Calculated properties

- Ca2Pd2Cu [Fdd2]: r²SCAN volume 20.6 Å3/atom
- triclinic C12H16MoO7P [P-1, no. 2]: r2SCAN+rVV10 volume 9.4 Å3/atom
- monoclinic rubidium neptunium vanadium oxide (RbNpV2O8) [C2/m, no. 12]: r²SCAN volume 18.6 Å3/atom
- Na3GaAs2 [Ibam]: r2SCAN+rVV10 volume 23.7 Å3/atom
- monoclinic La2IrAg intermetallic [P2_1/m, no. 11]: r²SCAN volume 26.9 Å3/atom
- tetragonal Y3Ru2Cu intermetallic [P4/mmm, no. 123]: r²SCAN volume 20.0 Å3/atom
- HfTaMnRu [P4mm]: r²SCAN volume 15.5 Å3/atom
- CuV4Te8 [F-43m]: r2SCAN+rVV10 volume 25.0 Å3/atom
- monoclinic potassium uranium tin telluride (K2U2SnTe6) [C2/m, no. 12]: r2SCAN+rVV10 volume 38.6 Å3/atom
- hexagonal zirconium cobalt phosphide (Zr5Co19P12) [P-62m, no. 189]: r²SCAN volume 11.9 Å3/atom
- orthorhombic K2 Mo1 O1 S3 [Pnma, no. 62]: r2SCAN+rVV10 volume 25.1 Å3/atom
- Pt2Ag3 [R-3m]: r²SCAN volume 16.2 Å3/atom
- MgAsS2Br [C2/m]: r2SCAN+rVV10 volume 22.0 Å3/atom
- monoclinic As4 Hf1 Ni2 Pd2 Ti2 [Pm, no. 6]: r²SCAN volume 16.1 Å3/atom
- monoclinic C1 Se2 Te1 Y4 [P2/m, no. 10]: r²SCAN volume 23.7 Å3/atom
- C15H13ClN2S [P-1]: r2SCAN+rVV10 volume 10.2 Å3/atom
- Sr3Au4In7 [C2/m]: r²SCAN volume 25.0 Å3/atom
- orthorhombic titanium niobium nitride (TiNbN) [Pmmn, no. 59]: r²SCAN volume 12.9 Å3/atom
- NaOsO2F2 [P21/c]: r²SCAN volume 12.5 Å3/atom
- orthorhombic La2Ni5Pt5 intermetallic [Pmmm, no. 47]: r²SCAN volume 16.6 Å3/atom
- orthorhombic Mn2Pd3In intermetallic [Cmmm, no. 65]: r²SCAN volume 15.7 Å3/atom
- ScZr2Ti [Pmmn]: r²SCAN volume 22.1 Å3/atom
- hexagonal zirconium tin nitride (Zr3SnN2) [P6_3/mmc, no. 194]: r²SCAN volume 15.4 Å3/atom
- Mg3NbPt12 [P4/mmm]: r²SCAN volume 15.3 Å3/atom